Hf3Se3S2Te (space group P1, #1) by rev-vdW-DF2 → Hf3Se5Te–Hf3S5Te mixing energy (R3 endmembers as reference) 0.137 meV per atom
Hf3SeS4Te (space group P1, #1) by DFT (LDA) (remark: doubtful: it includes the strain energy of another functional's geometry) → Hf3Se5Te–Hf3S5Te mixing energy (R3 endmembers as reference) 0.087 meV per atom